Calculated properties

Within PBEsol, Al,Ta co-doped antipolar orthorhombic Pbca Hf0.5Zr0.5O2 with 6.25% Al and 6.25% Ta on the cation sites (in-plane lattice fixed to the polar phase's (001) plane at 0% biaxial strain, most stable orientation of this phase, one Hf14Zr14Al2Ta2O64 special quasirandom structure) (remark: not checked against measurements) is found to have a ΔE vs. polar Pca21 film of 9.9 meV per formula unit.